Simulation summary

* bare β-Ga2O3(010), ordered monolayer of the alcohol C10H5F17O (R-OH → RO* + H*, R = 1H,1H,2H,2H-perfluorodecyl, H* on a surface anion), 1.46 molecules per nm², 1 per cell: r²SCAN+rVV10 on rev-vdW-DF2 geometries (remark: this kind of calculation missed its lab check; such changes were mostly too negative; includes a rearrangement of the surface) change in work function on coating (the step in the vacuum level, with no band bending) 0.11 eV
* reaction Rh(MeCp)(chd)* → Rh(cyclo[C(CH2)CHCHCHCH])(chd)* + H* on Rh(111) precovered with 1.3 (MeCp) per nm², 1.57 nm² cell, chd: 1,3-cyclohexadiene: harmonic transition-state theory on r²SCAN+rVV10//rev-vdW-DF2 (remark: the same calculation in rev-vdW-DF2 missed its lab check on clean surfaces' barriers; the slab's lower magnetic state isn't used; may be too fast, as any rise to the separated fragments isn't counted) log10 of the forward rate constant in s⁻¹ (200 °C) 10.2, log10 of the forward rate constant in s⁻¹ (300 °C) 10.6, log10 of the forward rate constant in s⁻¹ (400 °C) 10.9
* α-AlF<sub>3</sub>(01-12), six-coordinated site, reaction Al* + 3 F* + pyridine(g) → Al vacancy + AlF3(py)(g) (py = pyridine) at a top Al atom (originally bonded to 6 F), 1.92 nm² cell: RPBE//r²SCAN+rVV10 (remark: not checked against measurements) overall reaction energy per atom removed 1.79 eV
* a-InZnO (In:Zn = 1:2), Zn atom (bonded to 5 O; 3.44 Å from the defect) at interstitial H (charge +1; as a hydroxyl; nearest metals Zn at 2.5 Å, Zn at 2.6 Å, Zn at 2.6 Å, Zn at 2.7 Å and Zn at 2.9 Å): LAK on r²SCAN geometries (remark: such values missed their lab check; a learned potential made the glass) quadrupole coupling C_Q of ⁶⁷Zn -11.9 MHz
* HfZrO4 in P-1, interstitial Pd, an ordered alloy: DD-RSH-CAM (remark: a lower state may be missing; less sure for a partly filled d or f shell; a charge may not be stable; the carriers may be the host's own; this method missed its lab check) transition level above valence band (-2/-3) 6.25 eV, transition level below conduction band (-2/-3) 0.28 eV
* β-Si<sub>3</sub>N<sub>4</sub>(0001) with 6.0 × 10^14 cm⁻² NH<sub>2</sub> and 6.0 × 10^14 cm⁻² NH, etch step (*N)SiF3 + HF(g) + HF(g) → *NH + HF(g) + SiF4(g) (HF breaking the last Si-N back bond, with a second HF as the proton's relay; once the site has reacted with 2 HF; the site also has a dative bond), 1.50 nm² cell: ωB97M-V//r²SCAN+rVV10 with a CCSD(T) cluster correction (remark: r2SCAN+rVV10 missed its lab check on barriers; a higher saddle may lie on the way; a lower path may exist; other bonds change too; the reference surface relaxed to a lower form; the saddle covers only a later part of the step) activation barrier (from the adsorbed state) 2.06 eV
* CH<sub>3</sub>CH(CH<sub>3</sub>)NH<sub>2</sub> adspecies on the Al termination of NiAl(100): optB88-vdW//rev-vdW-DF2 (remark: the same calculation in rev-vdW-DF2 missed its lab check) adsorption energy (negative if bound) -1.56 eV, formation energy (against CH4(g), NH3(g) and H2(g)) 0.52 eV
* amorphous Na<sub>2</sub>Si<sub>2</sub>O<sub>5</sub> network, reaction Si-O + HF → Si-F + H-O of one molecule with one Si-O bond, at one 1.64 Å bond picked as typical, with the attacked Si bonded to 4 O, and the leaving O to 2 Si at an angle of 130° to the bond: r²SCAN+rVV10 (remark: a learned potential made the glass; other bonds change too) zero-point correction to the energy of the molecule beside the bond before it reacts (relative to the free gas and the empty glass) 0.05 eV, zero-point correction to the reaction energy (from the free gas and the empty glass) 0.08 eV
* 4H-silicon carbide, C–C complex (C<sub>i</sub>–C<sub>i</sub>), 4H polytype, charge +1, Cs symmetry, local vibrational mode: the highest of 4, shared by the defect's C and C: DFT-r2SCAN harmonic wavenumber 1681 cm-1, harmonic wavenumber (¹³C in place of ¹²C at both of the defect's C) 1623 cm-1, harmonic wavenumber (¹³C in place of ¹²C at a C 1.39 Å from the defect's C) 1674 cm-1
* fluorinated anatase TiO2(101), with 5.2 terminal F and 5.2 bridging F per nm², recoil ejection of O from the surface, kick along the outward normal to the O atom, which has 3 O-Ti bonds to the surface and lies 1.99 Å below the highest atom, 1.16 nm² cell at 0 K, one trajectory after a recoil of 11.64 eV: r²SCAN molecular dynamics gain in potential energy (at 61.01 fs) 10.06 eV, gain in potential energy (at 88.01 fs) 10.13 eV
* SiHCl adsorbed on the (100) face of CoSi terminated by both cobalt and silicon and already bearing 13.7 silicon adatoms per square nanometer, 1.17 nm² cell: rev-vdW-DF2 shortest bond from adsorbate Si to surface Si 2.37 Å, Si-H bond length within the adsorbate 1.50 Å, Si-Cl bond length within the adsorbate 2.10 Å
* Ge(100)-(2×1):H with one H bonded to each Ge of every dimer, band of the Ge-N stretch of N bonded to two C and Ge (mixed with the skeletal bend at N bonded to two C and Ge; the higher in wavenumber of 2 such; one mode per cell) at the reacting site after the step Ge-H* + Hf(NEtMe)4 → Ge-NEtMe* + HfH(NEtMe)3, 1.3 nm² cell: r²SCAN+rVV10 (remark: the product may have lower forms) harmonic wavenumber 614 cm-1, harmonic wavenumber with D in place of H 547 cm-1
* P on a Si site at the Si-terminated NiSi<sub>2</sub>(111)/O-terminated α-quartz SiO<sub>2</sub>(0001) coincidence interface, one solute atom per 0.88 nm², matched at 7:4 surface cells, rotated by 19.1°, SiO2 strained by 2.4% and 2.4%: DFT-r2SCAN (remark: not checked against measurements; an idealized interface, with no sites tried inside the SiO2; the partner has distorted) segregation energy from a substitutional site in bulk NiSi2 (negative if bound) (most stable site) -1.07 eV
* HfB2 in P6/mmm, Si migration by the vacancy mechanism, on Hf's site, paired with a vacancy of Hf: RPBE on r²SCAN geometries (remark: the same calculation in r2SCAN missed its lab check; may not be converged with the cell's size) activation energy of diffusion at a fixed vacancy concentration 3.58 eV
* rutile TiO<sub>2</sub> with 3 Ti replaced by Ta and 1 by Li in a supercell of 16 formula units, lowest arrangement found, stress-free, space group Cm, the ideal rutile cell's axes a ≤ b, single domain at 0 K and fixed strain: DFT (LDA) (remark: the same calculation in r2SCAN+rVV10 missed its lab check; the rutile cell can't hold a distortion that may lower it; functionals disagree on how polar it is; the cell is polar, so this may be a frozen ferroelectric's response; undoped rutile TiO2 comes out much too soft) mean static permittivity 299, static permittivity along a 152, static permittivity along b 152, static permittivity along c 590
* a-InZnO (In:Zn = 2:1), Zn atom (bonded to 5 O; 3.91 Å from the defect) at an O vacancy (charge 0; the missing O was bonded to 1 In and 3 Zn; nearest metals Zn at 1.9 Å, In at 2.2 Å, Zn at 2.3 Å, Zn at 2.3 Å and In at 3.3 Å): HSE06 on r²SCAN geometries (remark: such values missed their lab check; a learned potential made the glass; includes a lasting rearrangement of the glass) quadrupole coupling C_Q of ⁶⁷Zn -23.3 MHz
* amorphous multicomponent oxide with In, Ga and Zn cations in a mole ratio of 1:4:1, Ga atom (bonded to 4 O and 1 H; to 5 O without the defect; 1.79 Å from the defect) at an O vacancy holding two H (charge 0; as two H on metals; the missing O was bonded to 3 Ga and 1 Zn; nearest metals Ga at 1.7 Å, Ga at 2.0 Å, Ga at 2.4 Å, Zn at 2.7 Å and Ga at 3.5 Å): HSE06 on r²SCAN geometries (remark: such values missed their lab check; a learned potential made the glass) quadrupole coupling C_Q of ⁷¹Ga 13.3 MHz
* freestanding ZrO<sub>2</sub> membrane with (001) faces and 6 cation layers, derived from the polar oIII polymorph (Pca2_1), polar axis c, 1×2 cell, with 2 × (OH⁻ added on the positive face and H⁺ added on the negative face), doped with 2 Y for Zr and 1 O vacancy per 53 Å² cell, dopants in the middle layers: PBEsol on r²SCAN+rVV10 geometries (remark: not checked against measurements; the doped film is only metastable; includes a rearrangement of a face) solution energy (taking up bixbyite Y2O3 and giving off monoclinic ZrO2) -0.130 eV per Y
* cubic Y2O3 in Ia-3, Mg migration by the vacancy mechanism, path: the lowest for long-range travel, on Y's site, paired with a vacancy of Y, charge -4: DFT-r2SCAN (remark: the pair may not be bound; a rival form or path lies close; not checked against measurements) migration barrier at a hydrostatic volume change of -1.5% 2.318 eV, migration barrier at a hydrostatic volume change of +1.5% 2.437 eV, migration barrier at -2% biaxial strain in the (001) plane in the most favourable orientation 1.975 eV, migration barrier at +2% biaxial strain in the (001) plane in the most favourable orientation 2.222 eV, migration barrier at -1% strain under uniaxial stress along [110] in the most favourable orientation 2.331 eV, migration barrier at +1% strain under uniaxial stress along [110] in the most favourable orientation 2.380 eV
* a-HfO<sub>2</sub> surface at a coverage of 6.7 OH/nm², band of the Hf-O stretch of O bonded to Hf and Mo (the lower in wavenumber of 2 such; one mode per cell) at the reacting site after the step O-H* + MoO2Cl2 → O-MoO2Cl* + HCl, 1.2 nm² cell: DFT-PBEsol (remark: such values missed their lab check in r2SCAN+rVV10; one small patch, and a learned potential made the glass; the product may have lower forms) harmonic wavenumber 499 cm-1
* amorphous multicomponent oxide with In, Ga and Zn cations in a mole ratio of 2:3:1, O atom (bonded to 1 In, 1 Ga and 1 Zn; 2.89 Å from the defect) at an O vacancy holding two H (charge 0; as two H on metals; the missing O was bonded to 1 In and 2 Ga; nearest metals In at 1.9 Å, Ga at 2.0 Å, Ga at 2.5 Å, Ga at 3.2 Å and Ga at 3.6 Å): DFT-r2SCAN (remark: such values missed their lab check; a learned potential made the glass; includes a lasting rearrangement of the glass) quadrupole coupling C_Q of ¹⁷O 5.22 MHz, field-gradient asymmetry η 0.50
* CH<sub>3</sub>CC adsorbed on the Al/Cu-terminated (001) surface of η2-CuAl, indexed with b < c < a: optB88-vdW//rev-vdW-DF2 (remark: the same calculation in rev-vdW-DF2 missed its lab check) formation energy (against CH4(g) and H2(g)) 3.71 eV
* a-InZnO (In:Zn = 5:1), In atom (bonded to 6 O at 2.11 to 2.45 Å), defect-free, quenched sample 4: DFT-r2SCAN (remark: such values missed their lab check, which had only other elements; a learned potential made the glass) quadrupole coupling C_Q of ¹¹⁵In 153 MHz, field-gradient asymmetry η 0.89
* V<sub>2</sub>AlC (vanadium aluminum carbide) in P6<sub>3</sub>/mmc, #194, Cl trapped at a vacancy of V, Cl next to 3 V, one Al atom moved from its own site to a site of V, including the vacancy's formation, Cl taken from HCl with release of H2, removed V referred to the pure element: RPBE on rescaled r²SCAN geometries (remark: not checked against measurements) solution energy (without zero-point energy) 4.40 eV, solution energy (with zero-point energy from r2SCAN) 4.40 eV
* sinoite (disilicon dinitride oxide), O–Al complex (O<sub>N</sub>–Al<sub>Si</sub>), charge -1, spin 1/2, about C1 symmetry, nucleus: N with 3 Si at 1.72 to 1.75 Å, 1.75 Å from the atom with the most spin: DFT-HSE06 (remark: this charge is never the stable one) net p spin on the atom (in its PAW sphere) 0.033 electrons
* clean (10-10) surface of AlN, surface Al atom (bonded to H and 3 N; 0.1 Å above the adsorbate-free surface's top heavy atom) beside reacted SiH3(NMe2) (split into C2H8NSi (on Al and N) and H (on Al)), coverage 1.08 per nm²: HSE06 ΔSCF on r²SCAN+rVV10 geometries (remark: its lab check passed, but had no case like this; other products may be lower) core-level Al 2p3/2 binding-energy shift (relative to the substrate's own line) 0.53 eV
* RuH(PF<sub>3</sub>)<sub>3</sub>* dissociation into RuH(PF<sub>3</sub>)<sub>2</sub>* and PF<sub>3</sub>* on the Al/Ru-terminated RuAl(110) surface: rev-vdW-DF2 (remark: this method missed its lab check; an earlier saddle may be higher) activation barrier from the adsorbed reactant 0.28 eV
* substitutionally Zr-doped Zn<sub>2</sub>SnO<sub>4</sub> (P<sub>4122</sub>) (12.5% of Sn sites, 1.5×10²¹ cm⁻³), periodic array of neutral dopants, at the undoped r2SCAN lattice, no spin-orbit coupling: DFT-r2SCAN (remark: not checked against measurements) mean energy of the Zr d level in the conduction band (above the valence band edge) 5.18 eV, bottom of the Zr d level in the conduction band (above the valence band edge) 4.64 eV, top of the Zr d level in the conduction band (above the valence band edge) 5.57 eV, filling of the Zr d level in the conduction band 0.0 %, share on Zr of the Zr d level in the conduction band 56 %
* amorphous Ga-Zn oxide (Ga:Zn = 2:1), O atom (bonded to 1 Ga and 3 Zn; 2.85 Å from the defect) at an O vacancy holding two H (charge +2; as one H on metal and a hydroxyl; the missing O was bonded to 2 Ga and 2 Zn; nearest metals Ga at 1.9 Å, Zn at 1.9 Å, Ga at 2.4 Å, Zn at 2.5 Å and Zn at 3.3 Å): DFT-r2SCAN (remark: such values missed their lab check; a learned potential made the glass) quadrupole coupling C_Q of ¹⁷O 1.68 MHz, field-gradient asymmetry η 0.31
* AlClI* dissociation to AlCl* + I* on the (110) face of Al-terminated D0₂₃ (ZrAl3-type) ZrAl<sub>3</sub>: RPBE//rev-vdW-DF2 (remark: this method puts whole depositions too far uphill) reaction energy (each species adsorbed separately) -0.06 eV
* OH-terminated α-cristobalite SiO<sub>2</sub>(101) with 4.9 single Si-OH groups per nm², band of the antisymmetric Ti-O stretch of O bonded to C and Ti (mixed with the O-C stretch of CH3 bonded to O; one mode per cell) at the reacting site after the step Hf-O-H* + Ti(OMe)4 → Hf-O-Ti(OMe)3* + MeOH (earlier: HfCl4 binds at O-H and loses Cl as HCl, then H2O replaces the grafted group's Cl with OH, releasing HCl (three times)), 1.6 nm² cell: rev-vdW-DF2 (remark: such values missed their lab check in r2SCAN+rVV10; the product may have lower forms) harmonic wavenumber 623 cm-1
* bixbyite indium sesquioxide in Ia-3, #206, N–Mo complex (N<sub>O</sub>–Mo<sub>In</sub>), charge +1, spin 1/2, on the In site with 6 O at a mean 2.19 Å, about C1 symmetry: DD-PBE0 on HSE06 geometries net spin on all the In atoms 0.03 electrons, net spin on all the Mo atoms 0.88 electrons, net spin on all the N atoms -0.06 electrons, net spin on all the O atoms 0.16 electrons